## Cs2PbO2 (P-1)
r2SCAN results
conduction-band effective mass: 0.77 m_0

## BeSe (P63/mmc), at 2 GPa
HLE16 results
conduction-band effective mass: 0.40 m_0

## Pb2Mg4SSe5 (P3m1), on the lattice of Pb2Cd4SSe5
HSE06 results
conduction-band effective mass: 0.84 m_0

## Ca4As2ClI (R-3m), R-3m order with 20% unlike pairs
r2SCAN results
conduction-band effective mass: 1.78 m_0

## CaPbY4O8 (F-43m)
MS1 results
conduction-band effective mass: 0.70 m_0

## BeCdHgSe3 (P3m1), +1% biaxial strain in the (0001) plane, other dimensions held
r2SCAN results
conduction-band effective mass: 0.08 m_0

## C13H16Ru (P212121), at 2 GPa
HSE06+D3 results
conduction-band effective mass: 3.26 m_0

## K3SeO4F (P-43m)
optB88-vdW results
conduction-band effective mass: 0.60 m_0

## CsSiN (P4/nmm)
r2SCAN-L results
remark: doubtful: the cells may differ in a second way, such as a distortion that only some of them made, so their differences needn't come from the stated change
conduction-band effective mass: 1.68 m_0

## C6H14F2N2O10Sn2 (P-1), at 1 GPa
r2SCAN+rVV10 results
remark: doubtful
conduction-band effective mass: 3.00 m_0

## C10H8N6 (P21), at 0.5 GPa
r2SCAN+D3(BJ) results
remark: doubtful
conduction-band effective mass: 5.17 m_0

## RbKC2O2 (Cmcm), -3% uniaxial strain along [010]
r2SCAN results
conduction-band effective mass: 0.64 m_0

## C18H14N2S4 (P21/c), +1% biaxial strain in the (100) plane
HSE06+D3(BJ) results
remark: doubtful
conduction-band effective mass: 3.09 m_0

## LiS (P63/mmc)
r2SCAN results
conduction-band effective mass: 0.54 m_0

## fcc Ar, at 6 GPa
rVV10 results
conduction-band effective mass: 0.45 m_0
experiment: Ar (solid, Fm-3m) at ambient pressure: electron mass = 0.5 m_e (from Wannier series of Xe impurity, impurity exciton spectra)

## LuCuO2 (P63/mmc)
PBEsol results
conduction-band effective mass: 0.65 m_0

## BaSe2S (P-421m)
r2SCAN results
conduction-band effective mass: 0.50 m_0

## Hf2SnS2Se4 (P3m1), at 1 GPa
rev-vdW-DF2 results
remark: doubtful: the gap is so narrow that the bands may be inverted
conduction-band effective mass: 0.42 m_0

## C5H5FIN (P21/m)
HSE06+D3 results
remark: doubtful
conduction-band effective mass: 2.42 m_0

## Cd5Be3S7Te (Cm)
WC results
conduction-band effective mass: 0.19 m_0

## Mn3FeGe2F12 (C2)
LDA+U results
conduction-band effective mass: 1.43 m_0

## Mg2HfGeO6 (R3), +1.2% uniaxial strain along [0001]
HSE06 results
conduction-band effective mass: 0.46 m_0

## ScSbSe3 (Cc)
LDA results
conduction-band effective mass: 0.36 m_0

## Sc3Ga2Al3P8 (Cmm2)
PBEsol results
conduction-band effective mass: 0.35 m_0

## AgBC4N4 (P-43m), at 6 GPa
r2SCAN results
conduction-band effective mass: 2.80 m_0

## NaCaIrH6 (P42/mmc)
PBEsol results
remark: doubtful
conduction-band effective mass: 0.53 m_0

## In2ScB2N5 (R3m), on the lattice of In2GaB2N5
LAK results
conduction-band effective mass: 0.32 m_0

## MgHfTiO5 (Cmc21), +1.6% biaxial strain in the (001) plane
r2SCAN results
remark: doubtful
conduction-band effective mass: 3.02 m_0

## BN (Fmm2)
rev-vdW-DF2 results
conduction-band effective mass: 0.47 m_0

## InAl4As4Sb (I-4m2), +1.6% biaxial strain in the (001) plane
PBEsol results
conduction-band effective mass: 0.09 m_0

## SrLa2SnO6 (R-3)
WC results
conduction-band effective mass: 0.49 m_0

## Mg2CdS2Te (Cmc21), +4.5% biaxial strain in the (001) plane
GLLB-SC results
conduction-band effective mass: 0.26 m_0